* SbTeI (Pnma, #62): an optimally tuned hybrid (PBE-based, with a spin-orbit correction) theoretical energy difference ΔEg between the smallest direct and fundamental band gaps using the optimally tuned (OT) hybrid 0.10 eV